Formula, System, Functional, Remark, Result
"thermal ALD of Ru on Ru(0001) from Ru(EtCp)(dmpd), then O3, then H2", "doses: 10 Pa for 2 s then 100 Pa for 10 s then 100 Pa for 10 s, with 5 s purges, dmpd: 2,4-dimethylpentadienyl", a mean-field microkinetic model on optB88-vdW//rev-vdW-DF2 (worse than guessing on published processes), "this model missed its lab check; the model has no sink for the precursor's carbon, so any that stays limits growth; no growth of Ru, with solid RuO2 favoured; that may be false, as this functional puts deposition too far uphill", net Ru gain per ALD cycle at a substrate temperature of 100 °C 0.00 atoms/nm²
"thermal ALD of RuSi on Ru/Si-terminated CsCl-type RuSi(110) from Ru(tmm)(CO)3, then SiH2I2", "doses: 10 Pa for 2 s then 100 Pa for 10 s, with 5 s purges, tmm: trimethylenemethane", a mean-field microkinetic model on r2SCAN+rVV10//rev-vdW-DF2 (worse than guessing on published processes), "this model missed its lab check; the model has no sink for the precursor's carbon, so any that stays limits growth; no growth of RuSi, with solid SiC favoured; that may be false, as this functional puts deposition too far uphill; not yet steady", net Ru gain per ALD cycle at a substrate temperature of 300 °C 0.00 atoms/nm²; net Si gain per ALD cycle at a substrate temperature of 300 °C 0.0064 atoms/nm²